Compound, System, Theory, Remark, Isotropic ¹¹⁹Sn hyperfine coupling a [MHz], Axial ¹¹⁹Sn hyperfine coupling b (A∥ = a + 2b) [MHz]
tetragonal rutile tin(IV) oxide, "niobium–indium defect pair (Nb_{Sn}–In_{Sn}), charge +1, spin 1/2, about Cs symmetry, nucleus: Sn with 6 O at 2.06 to 2.08 Å, 3.7 Å from the atom with the most spin", PBEsol on HSE06 geometries, the isotropic part lacks core polarization, 27.7, -0.28